First-principles data

[r2SCAN with HSE06 band edges] 3C-CSi in F-43m, B_i defect, Δμi = 0 for all elements, relative to the elemental phases (remark: a lower state may be missing; an unsure finite-size correction; not checked against measurements): ΔHf (EF = E_VBM + Eg/2) = 4.42 eV, ground-state defect charge for EF − EV = Eg/2 = 3 e
[transition-state theory on ωB97M-V//r2SCAN+rVV10 with a CCSD(T) cluster correction] Si(111), with one H on each top Si atom, etch step (*Si)GeH3 + HF(g) → *SiH + GeH3F(g) (HF breaking the last Ge-Si back bond), 1.15 nm² cell (remark: r2SCAN+rVV10 missed its lab check on barriers): log10 of the rate of passing over the activation barrier in s⁻¹ per available site, gas reactant at 1 Torr, 25 °C = -31.3, log10 of the rate of passing over the activation barrier in s⁻¹ per available site, gas reactant at 1 Torr, 250 °C = -16.6, log10 of the rate of passing over the activation barrier in s⁻¹ per available site, gas reactant at 1 Torr, 600 °C = -8.7, common logarithm of the elementary-step rate constant in s⁻¹ at 25 °C, referenced to the adsorbed state = -24.0
[DFT-HSE06] monoclinic HfO2, Ag_i defect, total magnetization (μB): 1 for q = 0, 0 for q = -1 (remark: one charge is never the lowest (negative U); such values missed their lab check): relaxation energy in charge state 0, from the equilibrium geometry of charge state -1 = 1.44 eV, relaxation energy in charge state -1, from the equilibrium geometry of charge state 0 = 1.04 eV
[r2SCAN-D4//PBE0-D3(BJ)] gas-phase reaction [V(OMe)4]2 → 2 V(OMe)4 (remark: not checked against measurements; a ground state's spin is unsure): ΔH_diss at 298 K = 103.6 kJ mol⁻¹